crystal & symmetry & system & method & result \\
\hline
CsHSi2O5 & Pnma & (011) surface, ending in half a plane of H over O & r2SCAN & outward relaxation of surface H atoms relative to the slab center 0.22 Å \\
Zr4CoP & P4/mcc & (001) surface, ending in half a plane of CoP over 4 Zr & r2SCAN & outward relaxation of surface Co atoms relative to the slab center -0.17 Å; outward relaxation of surface P atoms relative to the slab center -0.34 Å \\